## Ti4MnRh3 intermetallic (P4/mmm)
DFT (PBEsol) results
elastic constant C33: 259.2 GPa
elastic constant C44: 63.51 GPa
Poisson's ratio (Hill average): 0.365
longitudinal speed of sound in a polycrystal: 5.945 km/s
transverse speed of sound in a polycrystal: 2.741 km/s
elastic Debye temperature: 381.8 K